amorphous In-Ga-Zn oxide (In:Ga:Zn = 1:1:2), Ga atom (neighbours O at 1.81, 1.88 and 1.88 Å; H at 1.56 Å; nearest metal Zn at 2.71 Å; 1.56 Å from the defect) at interstitial H (charge -1; as H on metal; nearest metals Ga at 1.6 Å, Zn at 1.9 Å, Zn at 2.3 Å, In at 3.0 Å and Zn at 3.2 Å)
functional: DFT-r2SCAN
remark: not checked against measurements; a learned potential made the glass; usually not the lowest form at this charge; includes a lasting rearrangement of the glass; without the cell's charged background, about 0.2 eV higher per unit of positive charge; with the core hole its sign may differ
initial-state Ga 1s binding-energy shift (relative to its element's mean in the defect-free film): 0.36 eV
initial-state Ga 1s binding-energy shift (relative to the same atom without the defect): -0.19 eV

CH3CH(O)CH2N(CH2)CH2 on Ni-terminated delta-Ni2Si(100) (axes b < a < c)
functional: optB88-vdW//rev-vdW-DF2
remark: the same calculation in rev-vdW-DF2 missed its lab check
formation energy (against CH4(g), NH3(g), H2O(g) and H2(g)): 3.60 eV

(111)-oriented Si slab with one Si-H bond per top atom, to which 3.5 HF per nm² is then added, recoil ejection of SiF3 from the surface, outward momentum normal to the surface imparted to the entire SiF3 moiety, attached via 1 Si–Si bond with its Si lying 0.93 Å beneath the topmost atom, 1.15 nm² simulation cell, 0 K
functional: DFT-r2SCAN
remark: this method missed its lab check on differences between elements' cohesive energies
frozen-atom removal energy (to take neutral SiF3 far away with every atom frozen): 3.17 eV

AlAs (F-43m), decohesion between adjacent (110) planes, interlayer spacing 2.01 Å at the cut, mixed Al/As termination on both faces
functional: HSE06 on r2SCAN geometries
remark: not checked against measurements
relaxed work of separation (both faces together, in the 1×1 cell): 1.624 J/m²

the gas-phase dissociation BOI⁻ → BI + O⁻
functional: ωB97M-V//ωB97X-D3(BJ)
remark: not checked against measurements
dissociation energy at 0 K: 7.76 eV

ZnO, O-vacancy-assisted migration of O-site F, path: the lowest for long-range travel within one plane, charge +1
functional: DFT-HSE06
remark: a rival form or path lies close; not checked against measurements
lowest principal value of the saddle's elastic dipole less the ground state's orientation average (positive if it expands the crystal): 7.8 eV
middle principal value of the saddle's elastic dipole less the ground state's orientation average (positive if it expands the crystal): 8.7 eV
highest principal value of the saddle's elastic dipole less the ground state's orientation average (positive if it expands the crystal): 15.1 eV

GaN(0001) with OH and H2O coadsorbed in a 3:1 ratio and occupying all top-layer Ga sites, band of the O-H stretch of OH bonded to Ga (3 modes per cell), slab model with a cell area of 1.0 nm²
functional: DFT-PBEsol
remark: not checked against measurements; the slab has an unscreened polarization field; rough, from few k-points
infrared intensity (per cell, summed over both in-plane directions): 160 km/mol

reaction Pt(CH3)3Cp(g) + SiH3N(CH3)2(g) → PtSi(s) + CpH(g) + CH3NCH2(g) + 3/2 C2H4(g) + 3 H2(g)
functional: RPBE//rev-vdW-DF2
remark: this method missed its lab check, putting depositions too far uphill
electronic reaction energy: -0.05 eV
reaction free energy with each gas at 1 bar (200 °C): -3.22 eV
reaction free energy with each gas at 1 bar (300 °C): -3.77 eV
reaction free energy with each gas at 1 bar (400 °C): -4.33 eV

the gas-phase reaction GeCl2(NCMe) → GeCl2 + MeCN, NCMe: acetonitrile
functional: a collision-limit estimate on ωB97M-V//PBE0-D3(BJ)
remark: not checked against measurements
log10 of an upper bound on the high-pressure rate constant in s⁻¹ (200 °C): 11.5
log10 of an upper bound on the high-pressure rate constant in s⁻¹ (300 °C): 12.4
log10 of an upper bound on the high-pressure rate constant in s⁻¹ (400 °C): 13.0

amorphous 5:1:3 indium-gallium-zinc oxide, In atom (neighbours O at 2.15, 2.15, 2.23, 2.24 and 2.32 Å; nearest metal Ga at 2.98 Å; 2.12 Å from the defect) with the most spin in its sphere at an O vacancy (charge +1; the missing O was bonded to 2 In and 2 Zn; nearest metals Zn at 1.7 Å, In at 2.1 Å, In at 2.2 Å, Zn at 2.9 Å and Zn at 3.4 Å)
functional: DFT-r2SCAN
remark: not checked against measurements; a learned potential made the glass; the structure isn't a minimum in HSE06; it may ionize in a larger cell; this method's Ga and In couplings were 30 to 70% too small in two measured radicals; the isotropic part lacks core polarization; this form is never the stable one in HSE06
isotropic ¹¹⁵In hyperfine coupling: 1452 MHz
principal ¹¹⁵In hyperfine value (smallest in size): 1406 MHz
principal ¹¹⁵In hyperfine value (middle in size): 1412 MHz
principal ¹¹⁵In hyperfine value (largest in size): 1538 MHz

amorphous HfO2 with 6.7 OH per nm², reaction O-H* + Hf(NMe2)4 → O-Hf(NMe2)3* + HNMe2 (Hf(NMe2)4 = tetrakis(dimethylamido)hafnium) at a full inhibitor layer of trimethoxy(propyl)silane (bound by Si(nPr)(OMe)3 + H* → SiC5H13O2* + CH4O; 2.5 per nm²), 1.19 nm² cell
functional: rev-vdW-DF2//r2SCAN+rVV10
remark: not checked against measurements; one patch of a glass that a learned potential made
reaction energy (from the separated reactants to the adsorbed products): 1.02 eV
reaction energy (from the separated reactants to the separated products): 0.70 eV

amorphous 2:1:3 indium-gallium-zinc oxide, O atom (bonded to 1 In and 3 Zn; 2.72 Å from the defect) at interstitial H (charge -1; as H on metal; nearest metals Zn at 1.6 Å, Zn at 1.9 Å, Zn at 2.1 Å, Zn at 2.3 Å and Zn at 3.0 Å)
functional: HSE06 on r2SCAN geometries
remark: such values missed their lab check; a learned potential made the glass; usually not the lowest form at this charge; the sign means little, as η is near 1
quadrupole coupling C_Q of ¹⁷O: -2.88 MHz